DFT results

MgNi2O4 [I41/a], (110) surface, ending in Mg over O, from the bulk band edges
functional: r2SCAN
valence band maximum below the vacuum level: 4.30 eV

Sr2In2O5 [C2/m], Li on Sr's site
functional: r²SCAN with HSE06 band edges
remark: further charges may be stable
number of unpaired spins in charge state 0: 1
number of unpaired spins in charge state -1: 0.00

half-Heusler RhSbTh, (111) slab, Th termination above Rh, from the bulk band edges
functional: r²SCAN+rVV10
valence band maximum below the vacuum level: 2.98 eV

S$_3$Ti [P2$_1$/m, no. 11], nitrogen incorporated on the sulfur sublattice, site 2e at 0.62 0.25 0.83, in the growth that favours it most
functional: r²SCAN+rVV10 with HSE06 band edges
defect formation energy at mid-gap: 2.52 eV

MgSi0.25Ge0.75P2 [I-42d], random alloy
functional: HSE06
calculated energy gap including spin-orbit interaction: 2.07 eV
calculated bandgap bowing coefficient b: 0.06 eV

La$_2$S$_2$Te [P$\bar{3}$m1, no. 164], (01$\bar{1}$1) slab, S termination above La
functional: r²SCAN+rVV10
displacement of surface sulfur atoms away from the middle of the slab: 0.04 Å

cubic double perovskite AlNbO$_6$Sr$_2$, silicon incorporated on the aluminum sublattice, in the growth that favours it most
functional: r²SCAN with HSE06 band edges
remark: further charges may be stable
defect formation energy at mid-gap: -0.46 eV

GaAl7N8 [Cm], N on Ga's site
functional: r²SCAN with HSE06 band edges
zero-phonon line energy E$_{ZPL}$ for capture of a hole by the defect with charge -1: 2.86 eV
E$_{rel}$ (h⁺ capture at q = -1): 1.03 eV
mean phonon energy ħω for hole capture at q = -1: 58 meV
lower bound on the electron–phonon coupling strength (Huang–Rhys S) for hole capture at defect charge -1: 17.6
classical barrier ΔE$_b$ for non-radiative hole capture in the -1 charge state: 0.81 eV
free-to-bound emission peak (radiative hole capture, initial q = -1): 1.83 eV

C, $\mathrm{Co_{i}}$ diffusion, diamond-cubic, neutral charge state, unpaired electrons: 1
functional: RPA+ on r²SCAN's orbitals
E$_m$ (3D): 0.36 eV

InNbO$_3$ [R$\bar{3}$, no. 148], (0001) slab, In termination above 3 O, from the bulk band edges
functional: HSE06
electron affinity: 2.98 eV

tetragonal YOF [P4/nmm], Y vacancy, in the growth that favours it most
functional: r²SCAN with HSE06 band edges
formation energy E$_f$ of the defect with charge +3 for a Fermi level at the top of the valence band: 1.61 eV
formation energy E$_f$ of the defect with charge +2 for a Fermi level at the top of the valence band: 2.36 eV
formation energy E$_f$ of the defect with charge 0 for a Fermi level at the top of the valence band: 5.23 eV
formation energy E$_f$ of the defect with charge -2 for a Fermi level at the top of the valence band: 8.72 eV
formation energy E$_f$ of the defect with charge -3 for a Fermi level at the top of the valence band: 11.02 eV

HfO2 [Pca21], Sc on Hf's site next to Ta on Hf's site
functional: HSE06
remark: some electrons of Sc_Hf–Ta_Hf(-8) may be the host's own; Sc_Hf–Ta_Hf(-8) may not be converged; shallow levels aren't counted
minimum stable charge: -8 e

L12 ScPd3 [Pm-3m], (110) surface, ending in 2 Pd over ScPd and, on the other side, ending in ScPd over 2 Pd
functional: r2SCAN
averaged surface energy E$_{surf}$: 1.81 J/m2
average of the principal surface stresses (mean of both faces, tension positive): 0.9 N/m

MgMoO4·H2O [P-1], Al on Mg's site
functional: r²SCAN with HSE06 band edges
remark: further charges may be stable
free-to-bound emission linewidth at room temperature (hole capture in charge state 0): 0.55 eV

Al$_2$ILa$_2$ [P6$_3$/mmc, no. 194], (10$\bar{1}$0) slab, Al$_2$I termination above 4 La
functional: r²SCAN+rVV10
vacuum work function: 3.92 eV

TaFe2 [P63/mmc], dilute Al solute
functional: r2SCAN
remark: it replaces Fe
ΔH$_{sol}$ at saturation: 0.13 eV
volume change of the host lattice: 0.3 Å³ per solute atom

Ag$_2$AlInSe$_4$ [I$\bar{4}$, no. 82], (110) slab, Se termination above AgIn and, on the other side, AgAlSe$_2$ termination above Se
functional: r²SCAN+rVV10
averaged surface energy E$_{surf}$: 0.50 J/m2
average of the principal surface stresses (mean of both faces, tension positive): 0.7 N/m

CdHgTe$_2$ [P$\bar{4}$m2, no. 115], Cd–Hg antisite pair, charge: 0
functional: r²SCAN+rVV10
E$_f$ (close antisite pair): -0.01 eV

BaMgO$_8$Si$_2$Sr$_2$ [P$\bar{3}$m1, no. 164], fluorine incorporated on the oxygen sublattice, site 2d at 1/3 2/3 1.0
functional: DD-RSH-CAM
(+1/−1) defect level above the top of the valence band: 6.68 eV
(+1/−1) defect level below the bottom of the conduction band: 1.87 eV

AgCaYZn [P4mm, no. 99], (110) slab, AgCaYZn termination above AgCaYZn
functional: r2SCAN
E$_{surf}$: 0.91 J/m2

Ag$_2$PSbSr$_2$ [P$\bar{6}$m2, no. 187], (11$\bar{2}$4) slab, Ag2PSbSr2 termination above Ag2PSbSr2
functional: r²SCAN+rVV10
E$_{surf}$: 0.82 J/m2

MgSe$_2$Zn [Pmn2$_1$, no. 31], lithium incorporated on the zinc sublattice
functional: r²SCAN+rVV10 with HSE06 band edges
remark: further charges may be stable
(0/−1) defect level above the top of the valence band: 0.54 eV
(0/−1) defect level below the bottom of the conduction band: 2.47 eV

C$_2$FeMgO$_6$ [P$\bar{1}$, no. 2], (011) slab, 2 O termination above MgFeC$_2$O$_2$, from the bulk band edges
functional: r²SCAN+U
electron affinity: 2.61 eV

BaBrHO [Pnma, no. 62], (100) slab, H termination above Ba, from the bulk band edges
functional: HSE06
valence band maximum below the vacuum level: 5.92 eV

Bi$_2$O$_{11}$Ti$_4$ [C2/c, no. 15]
functional: r2SCAN
calculated SOC-corrected minimum direct gap: 2.88 eV

CsPrS$_2$ [R$\bar{3}$m, no. 166], phosphorus incorporated on the sulfur sublattice
functional: r²SCAN+rVV10 with HSE06 band edges
remark: further charges may be stable
ZPL of the conduction-band-to-defect transition (initial charge state 0): 1.60 eV
relaxation energy for electron capture in charge state 0: 0.54 eV
avg. phonon energy (e⁻ capture at q = 0): 23 meV
lower limit of the Huang-Rhys parameter for electron capture at q = 0: 23.6
classical electron capture barrier ΔE$_b$ (initial charge 0): 0.52 eV
PL peak position for radiative electron capture by the 0 charge state: 1.06 eV

Ba$_3$Mn$_2$O$_8$ [R$\bar{3}$m, no. 166], (0001) slab, Ba termination above 3 O, from the bulk band edges
functional: r²SCAN+U
valence band maximum below the vacuum level: 3.61 eV

Cd$_4$HgSe$_5$ [P3m1, no. 156], vacant cadmium site, site 1b at 1/3 2/3 0.1, in the growth that favours it most
functional: r²SCAN+rVV10 with HSE06 band edges
formation energy E$_f$ of the defect with charge +2 for a Fermi level at the top of the valence band: -0.03 eV
formation energy E$_f$ of the defect with charge +1 for a Fermi level at the top of the valence band: 0.74 eV
formation energy E$_f$ of the defect with charge 0 for a Fermi level at the top of the valence band: 0.81 eV
formation energy E$_f$ of the defect with charge -1 for a Fermi level at the top of the valence band: 1.85 eV
formation energy E$_f$ of the defect with charge -2 for a Fermi level at the top of the valence band: 2.17 eV

Ba2LaAlSe5 [Cmc21], (010) surface, ending in Se over Se, from the bulk band edges
functional: r²SCAN+rVV10
valence band maximum below the vacuum level: 6.44 eV

6H-Ba$_4$O$_9$Ta$_2$ [P6$_3$/m, no. 176], vacant oxygen site, site 6h at 0.47 0.05 0.25
functional: r²SCAN with HSE06 band edges
remark: From another starting structure this defect rearranged the whole cell, so a lower form exists, its energies are upper limits, and its levels may be wrong
(+2/+1) defect level above the top of the valence band: 3.18 eV
(+2/+1) defect level below the bottom of the conduction band: 2.41 eV
(+1/0) defect level above the top of the valence band: 3.78 eV
(+1/0) defect level below the bottom of the conduction band: 1.81 eV
(0/−1) defect level above the top of the valence band: 5.18 eV
(0/−1) defect level below the bottom of the conduction band: 0.41 eV

2H-Se$_2$W, boron incorporated on the selenium sublattice
functional: r²SCAN+rVV10 with HSE06 band edges
FWHM at room temperature of the luminescence from electron capture by a centre of charge 0: 0.19 eV

CsCl-type CsI, (100) slab, a half-occupied layer of Cs termination above I
functional: r²SCAN+rVV10
E − E$_{VBM}$ of occupied surface states: 0.11 eV
mean in-plane tensile surface stress: -0.2 N/m